DFT results

We ran DFT-LDA on InTaS<sub>2</sub> (P-6m2, no. 187) and found that its theoretical band gap E<sub>g</sub> is 0.00 eV.
We ran DFT (PBEsol) on CdMnSeTe (Cm) (+1.5% uniaxial strain along [100], other dimensions held) and found that its average nearest-neighbor distance is 2.568 angstrom, its minimum distance from Cd to its nearest neighbors is 2.658 angstrom and its longest Cd bond length in the first coordination shell is 2.818 angstrom.
When NbFePb<sub>2</sub>O<sub>6</sub> (P4/mmm, no. 123) is calculated with LDA (VWN), the mean density of states in a window of roughly ±0.2 eV centred on E<sub>F</sub> is 0.320 states/eV per atom, the spin polarisation in the vicinity of the Fermi level is -44.55 % and the maximum local spin moment is 3.129 μ_B. When PbFe0.5Nb0.5O3 (alloy, rhombohedral perovskite, R3) is measured, the ordered moment is 0.8 μB (polycrystal, for Fe, 77 K, neutron diffraction).
When InAlN2 (Pmn21) (on the lattice of GaAlN2) is calculated with DFT-LDA, the theoretical direct band gap is 1.523 eV. In experiments on Al0.5In0.5N (alloy, wurtzite, P63mc), the optical gap is 2.56 eV (film, sputtered on sapphire, degenerate n-type 10^20-10^21 cm-3, Burstein-Moss shifted).